When ordered CdSn0.5Ge0.5As2 (#5) is calculated with Hartree-Fock (remark: doubtful: it includes the strain energy of another functional's geometry), the energy of mixing from CdSnAs2 and CdGeAs2 in the I-42d structure is 3.726 meV/atom. We ran Hartree-Fock on ordered CdSn0.75Ge0.25As2 (#5) (remark: doubtful: it includes the strain energy of another functional's geometry) and found that its energy of mixing from CdSnAs2 and CdGeAs2 in the I-42d structure is 5.924 meV/atom.